Relaxed structures from a DFT study of In on Hf's site near the interface of amorphous HfO2 on amorphous InGaZnO4

They can include metastable forms and reference structures, such as a clean host or a free molecule. Learned potentials proposed many of the starting structures, and made any amorphous part.

A periodic cell (Ga20Hf39In21O160Zn20, charge -1), relaxed in r2SCAN:
260
Lattice="11 0 0 0 11 0 0 0 26.3517" pbc="T T T"
O 7.875 1.087 0.064
O 5.994 8.45 0.109
In 1.708 9.359 0.191
O 5.188 0.11 0.464
O 4.286 5.77 0.484
Ga 0.89 4.353 0.721
O 3.385 8.308 0.739
In 9.546 2.177 0.889
O 10.383 5.622 0.874
Zn 5.242 2.049 0.991
O 0.194 8.004 1.09
Zn 6.975 7.505 1.532
O 7.608 9.798 1.548
O 7.175 5.433 1.673
In 4.846 9.586 1.826
In 9.686 9.591 1.845
O 0.742 10.324 1.839
In 1.889 1.064 1.898
O 0.748 2.856 1.988
O 1.817 5.375 2.021
Zn 7.268 0.623 2.072
O 3.663 2.171 2.2
Ga 8.986 5.533 2.221
In 3.604 6.64 2.285
O 8.774 7.474 2.3
O 6.617 2.439 2.372
Ga 0.616 6.795 2.436
O 9.258 0.88 2.647
O 9.225 3.683 2.625
O 5.371 7.761 2.786
O 3.202 10.465 2.841
Zn 2.95 3.787 2.903
Zn 6.181 4.232 2.879
O 1.929 7.838 3.16
O 5.844 10.88 3.405
O 4.506 4.882 3.479
O 10.443 5.952 3.63
Ga 1.603 9.642 3.567
Zn 4.229 0.957 3.717
Zn 8.147 2.479 3.844
In 0.104 3.877 3.784
O 10.321 9.321 3.915
O 1.223 0.64 4.097
O 7.668 5.999 4.531
In 9.125 7.622 4.509
In 10.192 0.401 4.594
O 1.992 4.007 4.595
In 5.805 7.201 4.752
Ga 6.84 10.396 4.842
O 3.677 6.834 4.917
O 6.778 3.278 5.039
O 7.301 8.671 4.998
O 8.172 0.69 5.233
O 10.186 2.665 5.185
O 3.743 1.746 5.401
O 2.07 9.455 5.429
In 3.651 4.818 5.557
Ga 7.266 4.821 5.89
In 2.027 0.631 6.093
Zn 5.437 2.167 6.069
Ga 2.997 8.02 6.103
O 5.972 0.092 6.33
O 5.639 5.617 6.313
O 9.917 7.531 6.469
O 10.964 10.756 6.496
O 4.757 8.467 6.703
Zn 0.393 8.811 6.77
Ga 10.632 3.071 6.934
Ga 7.744 0.979 7.091
O 0.077 4.783 7.417
O 8.346 4.891 7.386
O 1.823 7.432 7.372
Ga 4.877 10.137 7.471
O 1.004 1.943 7.593
O 3.282 4.509 7.576
Ga 9.759 6.111 7.582
O 6.472 2.251 7.701
Zn 5.561 6.968 7.731
O 3.142 10.717 7.71
O 9.202 2.17 7.762
Zn 1.742 5.623 8.104
O 8.47 10.597 8.072
In 10.415 0.401 8.447
O 7.214 7.256 8.67
O 0.601 9.533 8.824
In 7.809 3.463 8.928
O 5.758 10.401 9.038
Zn 2.014 2.295 9.161
Ga 4.204 4.532 9.261
O 4.518 6.441 9.256
O 10.261 6.672 9.324
In 7.574 9.176 9.25
Ga 2.379 9.999 9.27
Zn 5.501 1.385 9.435
O 3.935 2.673 9.529
O 6.104 4.465 9.989
O 3.646 8.907 10.019
O 2.395 5.402 10.1
Ga 10.895 8.334 10.062
O 2.137 0.483 10.271
O 7.187 1.93 10.261
O 10.122 0.923 10.415
Ga 3.169 7.13 10.547
O 9.036 3.945 10.587
In 6.341 6.579 10.559
O 9.279 9.036 10.607
Ga 9.637 5.672 10.776
O 1.343 2.782 10.936
O 1.399 7.906 11.047
O 6.5 8.745 11.062
Ga 4.953 9.83 11.1
In 8.338 0.613 11.343
O 5.038 0.666 11.29
Zn 0.673 0.65 11.602
In 3.381 1.856 11.558
O 8.192 6.42 11.605
Zn 6.764 3.293 11.69
Ga 1.703 4.43 11.658
O 10.996 5.221 11.915
O 4.554 6.724 11.873
O 3.499 3.925 12.116
In 9.869 3.215 12.486
In 8.582 8.408 12.562
O 0.309 9.952 12.559
O 4.316 9.421 12.801
O 7.952 2.125 12.852
Ga 4.497 5.202 12.886
Ga 1.076 8.312 12.929
O 7.98 10.45 12.978
O 6.177 4.442 13.133
O 10.818 1.562 13.236
O 2.606 1.05 13.301
O 2.024 6.671 13.399
O 10.409 7.498 13.367
O 1.198 3.934 13.593
Zn 5.561 8.264 13.577
Zn 7.736 5.695 13.781
O 7.235 7.542 13.841
O 9.425 4.581 14.02
Zn 10.367 10.714 13.989
Zn 3.327 10.396 14.07
Hf 0.201 5.733 14.156
Hf 1.491 2.201 14.542
Hf 7.452 0.907 14.574
O 1.942 8.867 14.649
O 4.271 5.489 14.71
O 5.693 2.138 15.235
Hf 3.03 7.116 15.199
O 8.998 10.841 15.33
O 4.747 8.181 15.378
Hf 5.585 4.119 15.48
O 0.602 0.298 15.637
O 8.49 2.292 15.591
O 7.321 4.97 15.627
O 6.176 10.735 15.74
O 2.905 2.85 15.832
O 1.627 5.749 15.816
O 10.168 6.058 15.927
O 3.263 10.883 15.949
O 0.144 2.825 15.963
Hf 9.204 4.214 16.299
Hf 9.955 1.168 16.584
Hf 1.512 9.74 16.594
Hf 4.73 1.004 16.748
O 7.612 7.856 16.896
Hf 5.981 8.985 16.855
O 2.428 7.874 17.09
O 10.812 8.521 17.178
O 5.44 4.284 17.419
Hf 0.557 6.562 17.415
Hf 1.831 3.478 17.475
O 0.006 4.487 17.636
O 9.303 2.618 17.919
O 8.38 4.933 17.989
O 5.105 7.549 18.044
O 4.682 10.198 18.06
O 9.485 10.927 18.095
O 3.657 2.194 18.224
Hf 6.755 6.159 18.216
Hf 8.901 8.895 18.212
O 6.187 1.399 18.295
O 2.059 10.279 18.396
O 7.117 9.811 18.541
O 1.161 2.057 18.626
O 2.175 5.298 18.57
Hf 3.451 8.506 18.992
Hf 5.31 3.246 19.25
In 8.289 1.318 19.27
Hf 9.928 4.024 19.332
O 10.611 6.209 19.299
O 7.972 7.29 19.319
Hf 2.57 0.899 19.65
O 5.769 5.381 19.745
O 1.615 7.923 19.737
Hf 5.761 10.747 19.879
O 9.868 8.767 20.006
O 7.082 2.966 20.158
Hf 1.389 5.871 20.379
O 3.674 10.072 20.379
O 4.702 1.434 20.452
O 9.721 2.302 20.56
O 8.752 4.964 20.64
O 0.83 0.188 20.709
O 0.524 4.08 20.703
O 4.143 7.574 20.675
O 7.614 0.181 20.837
O 4.154 3.88 20.806
Hf 9.231 6.889 20.865
Hf 0.529 9.265 21.043
O 2.327 2.081 21.353
Hf 4.6 5.758 21.576
O 5.94 9.614 21.603
Hf 0.373 2.134 21.709
O 0.091 7.02 21.806
Hf 7.598 3.84 21.889
O 2.492 5.994 22.039
O 7.981 7.867 22.045
Hf 4.138 2.393 22.332
O 6.416 5.398 22.31
Hf 4.093 9.17 22.332
O 2.011 8.789 22.449
Hf 7.852 9.864 22.393
O 10.027 9.658 22.516
O 4.037 0.216 22.84
O 6.191 2.583 22.904
O 8.707 5.473 23.098
O 8.784 2.813 23.217
O 4.098 4.326 23.236
O 4.99 7.447 23.204
O 0.606 0.805 23.428
O 0.436 3.33 23.444
Hf 1.457 7.063 23.436
Hf 7.155 6.819 23.671
O 8.494 0.18 23.986
O 7.184 8.887 24.131
O 3.272 2.124 24.302
Hf 9.798 4.292 24.288
Hf 10.37 10.476 24.377
Hf 7.332 2.014 24.536
O 10.987 6.062 24.538
O 6.099 0.368 24.558
O 3.786 9.292 24.585
O 2.836 6.399 24.74
O 0.571 8.679 24.835
Hf 4.106 0.264 24.865
O 5.797 5.845 24.943
Hf 1.223 2.072 24.951
Hf 4.008 4.385 25.2
O 8.308 6.631 25.44
Hf 4.463 7.434 25.391
O 8.274 3.624 25.569
O 5.567 3.12 25.76
Hf 7.232 10.072 25.806
O 10.786 0.832 25.894
O 10.781 3.342 25.923
Hf 10.098 7.298 25.858
O 9.292 9.335 25.916
O 2.266 3.701 26.012
O 2.365 0.427 26.119
Zn 6.903 4.85 26.205

A periodic cell (Ga20Hf39In21O160Zn20, charge -1), relaxed in HSE06:
260
Lattice="11 0 0 0 11 0 0 0 26.3517" pbc="T T T"
O 7.866 1.041 0.034
O 6.053 8.425 0.102
In 1.717 9.344 0.222
O 4.392 5.738 0.428
O 5.166 0.107 0.469
Ga 0.898 4.362 0.722
O 3.425 8.294 0.657
In 9.483 2.197 0.845
O 10.414 5.643 0.898
Zn 5.224 2.04 0.992
O 0.191 8.011 1.115
O 7.664 9.785 1.506
Zn 6.986 7.531 1.596
O 7.193 5.45 1.701
In 4.827 9.58 1.794
In 9.706 9.579 1.849
O 0.745 10.324 1.845
In 1.885 1.061 1.904
Zn 7.264 0.6 2.034
O 0.846 2.902 2.027
O 1.862 5.415 1.97
O 3.661 2.158 2.206
Ga 9.011 5.535 2.22
In 3.643 6.623 2.183
O 6.631 2.444 2.334
O 8.791 7.469 2.32
Ga 0.645 6.79 2.446
O 9.246 0.92 2.64
O 9.255 3.694 2.625
O 5.352 7.774 2.773
O 3.202 10.456 2.818
Zn 2.928 3.786 2.889
Zn 6.184 4.229 2.893
O 1.973 7.851 3.112
O 5.859 10.865 3.376
O 4.494 4.899 3.453
O 10.473 5.952 3.637
Ga 1.626 9.636 3.562
Zn 4.232 0.934 3.706
Zn 8.152 2.467 3.804
In 0.105 3.875 3.798
O 10.292 9.325 3.915
O 1.221 0.617 4.097
O 7.665 6.012 4.543
In 9.117 7.621 4.511
In 10.191 0.396 4.582
O 1.993 4.037 4.591
In 5.795 7.201 4.735
Ga 6.844 10.395 4.826
O 3.688 6.858 4.932
O 6.781 3.286 5.011
O 7.283 8.665 4.97
O 8.177 0.677 5.228
O 10.216 2.649 5.189
O 3.741 1.693 5.401
O 2.058 9.444 5.424
In 3.635 4.86 5.532
Ga 7.256 4.822 5.883
Zn 5.438 2.165 6.049
In 2.015 0.618 6.09
Ga 3.001 8.033 6.115
O 5.972 0.096 6.303
O 5.634 5.624 6.292
O 9.913 7.507 6.46
O 10.956 10.749 6.488
O 4.748 8.488 6.708
Zn 0.385 8.798 6.756
Ga 10.632 3.043 6.941
Ga 7.734 0.974 7.08
O 0.066 4.76 7.41
O 8.324 4.891 7.389
O 1.817 7.42 7.358
O 3.294 4.501 7.546
Ga 4.873 10.16 7.453
O 0.996 1.918 7.601
Ga 9.757 6.087 7.572
O 6.474 2.249 7.687
Zn 5.541 6.972 7.717
O 3.128 10.708 7.707
O 9.191 2.166 7.766
Zn 1.744 5.601 8.07
O 8.45 10.587 8.054
In 10.385 0.373 8.429
O 7.163 7.292 8.689
O 0.598 9.522 8.82
In 7.781 3.459 8.92
O 5.751 10.428 9.008
Zn 2.014 2.256 9.17
Ga 4.193 4.536 9.24
O 4.475 6.445 9.226
O 10.237 6.645 9.318
In 7.534 9.205 9.254
Ga 2.374 9.998 9.268
Zn 5.471 1.375 9.461
O 3.92 2.684 9.556
O 6.087 4.495 9.968
Ga 10.884 8.309 10.037
O 2.378 5.381 10.085
O 3.62 8.917 10.061
O 2.115 0.464 10.284
O 7.141 1.965 10.281
O 10.073 0.887 10.387
In 6.296 6.613 10.549
Ga 3.134 7.123 10.528
O 8.988 3.949 10.605
O 9.265 9.001 10.562
Ga 9.606 5.674 10.78
O 1.338 2.751 10.947
O 1.37 7.894 11.05
O 6.476 8.78 11.066
Ga 4.905 9.808 11.183
O 4.982 0.645 11.303
In 8.309 0.697 11.369
Zn 0.615 0.584 11.573
In 3.345 1.847 11.588
Ga 1.687 4.406 11.624
O 8.154 6.428 11.591
Zn 6.756 3.378 11.687
O 4.508 6.717 11.818
O 10.988 5.196 11.892
O 3.455 3.921 12.168
In 9.848 3.245 12.485
In 8.587 8.442 12.501
O 0.231 9.929 12.58
O 7.895 2.178 12.885
Ga 4.434 5.249 12.882
Ga 1.027 8.308 12.946
O 4.313 9.423 12.894
O 8.041 10.5 12.98
O 6.152 4.542 13.122
O 10.727 1.542 13.181
O 2.568 1.009 13.316
O 10.376 7.46 13.332
O 2.013 6.7 13.424
O 1.125 3.886 13.607
Zn 7.746 5.791 13.725
O 7.283 7.642 13.832
Zn 5.624 8.408 13.76
O 9.39 4.608 13.985
Zn 10.201 10.714 13.963
Hf 0.234 5.725 14.132
Zn 3.241 10.345 14.165
Hf 1.361 2.097 14.498
Hf 7.338 0.979 14.613
O 4.266 5.555 14.707
O 1.844 8.861 14.713
O 5.573 2.256 15.083
Hf 3.018 7.189 15.261
Hf 5.642 4.235 15.404
O 8.853 10.887 15.374
O 4.738 8.245 15.484
O 0.534 0.287 15.552
O 7.343 5.13 15.62
O 8.351 2.354 15.696
O 5.995 10.831 15.708
O 1.654 5.727 15.803
O 2.806 2.611 15.862
O 0.005 2.769 15.927
O 10.203 6 15.897
O 3.192 10.789 16.063
Hf 9.191 4.251 16.201
Hf 4.476 1.228 16.555
Hf 9.873 1.159 16.59
Hf 1.292 9.722 16.693
O 7.545 7.853 16.929
Hf 5.977 9.112 16.988
O 2.401 7.876 17.131
O 10.781 8.269 17.14
O 5.374 4.327 17.335
Hf 0.599 6.421 17.432
Hf 1.741 3.334 17.512
O 10.911 4.366 17.623
O 8.328 4.723 17.942
O 10.161 10.584 17.874
O 5.855 1.521 18.02
O 5.146 7.532 18.05
O 9.307 2.185 18.234
Hf 6.764 6.141 18.16
Hf 8.986 8.738 18.177
O 3.454 2.275 18.268
O 7.424 10.061 18.307
O 2.065 10.256 18.393
O 2.12 5.146 18.538
O 4.83 10.092 18.471
O 1.005 1.962 18.684
Hf 3.502 8.53 19.024
Hf 5.201 3.243 19.155
Hf 9.829 3.897 19.31
O 10.595 6.08 19.324
O 8.072 7.189 19.263
Hf 6.26 0.26 19.685
In 9.765 0.617 19.665
Hf 2.536 0.828 19.706
O 5.801 5.296 19.706
O 1.654 7.757 19.684
O 9.985 8.71 20.002
O 6.811 2.507 20.167
O 4.537 1.287 20.375
Hf 1.412 5.774 20.37
O 8.603 4.85 20.541
O 2.979 9.926 20.613
O 8.091 0.038 20.701
O 0.555 0.197 20.689
O 0.469 4.035 20.705
O 4.246 7.622 20.681
O 4.143 3.839 20.789
O 9.592 2.386 20.875
Hf 9.282 6.755 20.911
Hf 0.76 9.13 21.033
O 2.269 2.018 21.392
O 5.968 9.95 21.444
Hf 4.705 5.717 21.575
Hf 7.59 3.521 21.708
O 0.199 6.994 21.768
Hf 0.374 2.282 21.874
O 7.894 7.846 21.87
O 2.573 5.927 21.986
Hf 4.177 9.217 22.241
Hf 4.13 2.335 22.302
O 6.54 5.202 22.282
Hf 7.887 9.802 22.328
O 10.079 9.563 22.544
O 2.07 8.69 22.591
O 4.012 0.225 22.837
O 6.172 2.418 22.858
O 8.984 5.678 22.889
O 5.101 7.392 23.094
O 4.174 4.284 23.205
O 8.666 2.955 23.339
Hf 1.548 6.96 23.427
O 0.592 0.849 23.46
O 0.385 3.417 23.533
Hf 7.26 6.728 23.543
O 8.495 0.134 23.951
O 7.264 8.778 24.094
O 3.255 2.124 24.294
Hf 10.376 10.447 24.343
Hf 9.681 4.456 24.379
O 3.955 9.268 24.5
O 6.103 0.324 24.57
Hf 7.26 2.033 24.591
O 0.118 6.043 24.615
O 2.974 6.335 24.693
Hf 4.108 0.245 24.85
O 5.907 5.852 24.886
O 0.611 8.664 24.884
Hf 1.192 2.081 25.001
Hf 4.002 4.373 25.157
O 8.507 6.34 25.279
Hf 4.589 7.43 25.3
O 5.572 3.083 25.721
O 8.259 3.596 25.698
Hf 10.166 7.306 25.849
Hf 7.271 10.026 25.751
O 10.767 0.837 25.91
O 9.299 9.27 25.868
O 10.76 3.367 25.953
O 2.27 3.705 26.002
O 2.364 0.397 26.112
Zn 6.868 4.86 26.247

A periodic cell (Ga20Hf39In21O160Zn20, net moment 1 μB), relaxed in HSE06:
260
Lattice="11 0 0 0 11 0 0 0 26.3517" pbc="T T T"
O 7.853 1.051 0.027
O 6.049 8.426 0.107
In 1.708 9.344 0.231
O 4.379 5.742 0.435
O 5.162 0.1 0.461
Ga 0.883 4.362 0.724
O 3.42 8.298 0.66
In 9.468 2.205 0.855
O 10.399 5.642 0.901
Zn 5.223 2.036 0.994
O 0.185 8.012 1.116
O 7.66 9.794 1.504
Zn 6.983 7.542 1.61
O 7.187 5.458 1.713
In 4.819 9.583 1.803
O 0.737 10.327 1.845
In 1.877 1.062 1.915
In 9.7 9.585 1.863
Zn 7.263 0.604 2.049
O 0.831 2.899 2.021
O 1.855 5.414 1.968
O 3.656 2.157 2.202
Ga 9.004 5.539 2.236
In 3.636 6.623 2.202
O 6.631 2.445 2.329
O 8.791 7.479 2.321
Ga 0.64 6.79 2.448
O 9.245 0.916 2.641
O 9.248 3.694 2.631
O 5.347 7.777 2.779
O 3.194 10.458 2.819
Zn 2.926 3.786 2.887
Zn 6.183 4.225 2.898
O 1.969 7.851 3.11
O 5.854 10.865 3.381
O 4.492 4.894 3.451
O 10.468 5.952 3.639
Ga 1.619 9.634 3.569
Zn 4.227 0.937 3.708
Zn 8.156 2.467 3.817
In 0.102 3.873 3.8
O 10.3 9.323 3.921
O 1.219 0.616 4.102
O 7.67 6.01 4.544
In 9.121 7.622 4.521
In 10.192 0.394 4.594
O 1.992 4.034 4.588
In 5.797 7.199 4.739
Ga 6.842 10.392 4.828
O 3.687 6.851 4.927
O 6.781 3.282 5.017
O 7.286 8.664 4.968
O 8.179 0.673 5.231
O 10.212 2.646 5.191
O 3.744 1.693 5.404
O 2.062 9.44 5.426
In 3.638 4.852 5.529
Ga 7.26 4.821 5.884
In 2.021 0.611 6.093
Zn 5.441 2.159 6.057
Ga 3.004 8.026 6.112
O 5.978 0.088 6.312
O 5.636 5.62 6.29
O 9.915 7.503 6.469
O 10.961 10.739 6.497
O 4.754 8.476 6.705
Zn 0.39 8.79 6.765
Ga 10.635 3.038 6.943
Ga 7.741 0.965 7.084
O 0.069 4.753 7.416
O 8.327 4.885 7.393
O 1.826 7.415 7.363
O 3.3 4.492 7.545
Ga 4.882 10.145 7.456
O 1 1.91 7.6
Ga 9.761 6.081 7.577
O 6.478 2.236 7.697
Zn 5.545 6.963 7.717
O 3.139 10.7 7.705
O 9.197 2.158 7.771
Zn 1.75 5.592 8.063
O 8.457 10.582 8.067
In 10.394 0.366 8.436
O 7.17 7.278 8.693
O 0.607 9.509 8.838
In 7.788 3.45 8.919
O 5.756 10.403 9.017
Zn 2.027 2.245 9.161
Ga 4.202 4.523 9.236
O 4.485 6.43 9.23
O 10.243 6.638 9.328
In 7.551 9.188 9.255
Ga 2.385 9.987 9.261
Zn 5.489 1.36 9.454
O 3.932 2.67 9.551
O 6.094 4.482 9.976
O 2.385 5.37 10.086
Ga 10.902 8.296 10.056
O 3.625 8.9 10.055
O 2.136 0.453 10.281
O 7.154 1.957 10.289
O 10.082 0.875 10.398
In 6.3 6.599 10.546
Ga 3.143 7.111 10.525
O 8.987 3.942 10.614
O 9.278 8.989 10.576
Ga 9.607 5.668 10.782
O 1.344 2.732 10.94
O 1.381 7.865 11.082
O 6.497 8.768 11.077
Ga 4.918 9.795 11.165
O 5.01 0.63 11.302
In 8.311 0.68 11.368
Zn 0.634 0.57 11.563
In 3.37 1.831 11.569
Ga 1.695 4.386 11.609
O 8.153 6.409 11.603
Zn 6.772 3.368 11.687
O 4.511 6.706 11.826
O 10.989 5.182 11.896
O 3.468 3.903 12.161
In 9.855 3.232 12.475
In 8.573 8.421 12.498
O 0.273 9.927 12.599
O 7.915 2.163 12.9
Ga 4.448 5.228 12.872
O 4.312 9.399 12.872
Ga 1.032 8.293 12.966
O 8.092 10.492 12.998
O 6.168 4.53 13.131
O 10.745 1.54 13.184
O 2.597 0.989 13.299
O 10.379 7.44 13.328
O 2.001 6.676 13.5
O 1.144 3.881 13.582
Zn 7.748 5.784 13.72
Zn 5.604 8.368 13.739
O 7.275 7.631 13.846
Zn 10.176 10.706 13.927
O 9.389 4.598 13.994
Hf 0.234 5.699 14.118
Zn 3.247 10.312 14.144
Hf 1.39 2.087 14.455
Hf 7.372 0.984 14.627
O 4.285 5.553 14.698
O 1.859 8.837 14.74
O 5.631 2.259 15.05
Hf 3.029 7.144 15.3
Hf 5.659 4.234 15.392
O 8.889 10.897 15.39
O 0.571 0.31 15.549
O 4.715 8.245 15.48
O 8.394 2.359 15.744
O 7.35 5.143 15.652
O 5.999 10.84 15.707
O 2.89 2.684 15.759
O 0.065 2.829 15.893
O 1.721 5.573 15.922
O 10.256 6.019 15.894
O 3.201 10.802 16.039
Hf 9.216 4.271 16.197
Hf 4.465 1.259 16.481
Hf 9.947 1.176 16.565
Hf 1.313 9.732 16.676
O 7.539 7.88 16.924
Hf 5.963 9.116 16.983
O 2.377 7.851 17.141
O 10.774 8.305 17.135
Hf 1.818 3.6 17.297
O 5.302 4.278 17.313
Hf 0.597 6.477 17.476
O 10.938 4.396 17.635
O 8.342 4.71 17.946
O 10.159 10.616 17.881
O 5.735 1.515 18.018
O 5.138 7.501 18.025
O 3.328 2.281 18.238
Hf 6.775 6.144 18.156
Hf 8.976 8.769 18.165
O 9.532 2.197 18.266
O 7.42 10.098 18.305
O 2.092 10.247 18.379
O 1.209 2.024 18.482
O 4.841 10.033 18.519
O 2.155 5.229 18.559
Hf 3.499 8.495 19.028
Hf 5.17 3.257 19.165
O 8.069 7.199 19.249
Hf 9.841 3.947 19.332
O 10.588 6.097 19.332
Hf 6.219 0.235 19.697
In 9.698 0.591 19.694
Hf 2.56 0.775 19.747
O 5.805 5.273 19.685
O 1.622 7.772 19.683
O 9.961 8.741 19.996
O 6.796 2.509 20.124
O 4.508 1.29 20.369
Hf 1.41 5.793 20.398
O 0.553 0.231 20.625
O 8.594 4.871 20.559
O 2.971 9.912 20.619
O 8.039 0.058 20.727
O 0.49 4.024 20.674
O 4.224 7.595 20.68
O 4.121 3.845 20.797
O 9.578 2.401 20.882
Hf 9.26 6.779 20.928
Hf 0.735 9.139 21.04
O 2.251 2.013 21.383
O 5.936 9.949 21.441
Hf 4.689 5.714 21.597
Hf 7.567 3.513 21.694
O 0.186 7.011 21.768
Hf 0.358 2.29 21.887
O 7.864 7.86 21.866
O 2.555 5.935 22.013
Hf 4.105 2.342 22.323
O 6.531 5.2 22.28
Hf 4.158 9.209 22.265
Hf 7.856 9.809 22.351
O 10.068 9.582 22.525
O 2.05 8.701 22.59
O 3.993 0.222 22.837
O 6.151 2.413 22.831
O 8.979 5.719 22.896
O 5.085 7.389 23.093
O 4.161 4.288 23.216
O 8.63 2.98 23.339
O 0.576 0.854 23.449
O 0.365 3.429 23.529
Hf 7.243 6.732 23.549
Hf 1.527 6.978 23.458
O 8.485 0.131 23.952
O 7.24 8.781 24.097
O 3.233 2.12 24.287
Hf 10.361 10.449 24.349
Hf 9.659 4.466 24.388
O 3.945 9.267 24.498
O 6.09 0.33 24.56
Hf 7.229 2.05 24.601
O 0.098 6.049 24.623
O 2.958 6.348 24.704
Hf 4.094 0.247 24.856
O 5.891 5.853 24.888
O 0.599 8.661 24.883
Hf 1.177 2.081 25.006
Hf 3.991 4.383 25.175
O 8.485 6.335 25.289
Hf 4.579 7.435 25.32
O 5.552 3.072 25.708
O 8.241 3.603 25.705
Hf 7.257 10.038 25.76
O 10.752 0.834 25.899
O 10.743 3.367 25.95
Hf 10.146 7.309 25.863
O 9.283 9.269 25.86
O 2.255 3.707 25.998
O 2.35 0.4 26.109
Zn 6.879 4.894 26.253
